Computed values

HISS run on In-vacancy defect close to the Al₂O₃-on-In₀.₅Ga₀.₅As(001) interface (In₀.₅Ga₀.₅As termination: As), 8.4 Å into the In0.5Ga0.5As from interface 2, the lower As-terminated (001) face of In0.5Ga0.5As against Al2O3, at a site bonded to 4 As (remark: one site in one model; one charge is only metastable; the defect moves or rebonds away from this site; not converged with the cell's size; the same calculation in HSE06 missed its lab check) finished: thermodynamic charge-state transition energy (+1/0) from the valence band top of In₀.₅Ga₀.₅As = 0.96 eV